Calculated properties

When N2 Tl1 V1 [Fd-3m] is calculated with DFT-HSE06, the computed lowest direct bandgap is 1.318 eV, the Voigt–Reuss–Hill shear modulus is 31.38 GPa, the Hill-averaged Young's modulus is 86.82 GPa, the elastic stiffness coefficient c11 is 150.2 GPa, the elastic stiffness coefficient c12 is 111.4 GPa and the elastic stiffness coefficient c44 is 43.31 GPa.

When SrCa3Po4 [Pm-3m] is calculated with DFT-PBEsol, the computed lowest direct bandgap is 1.266 eV.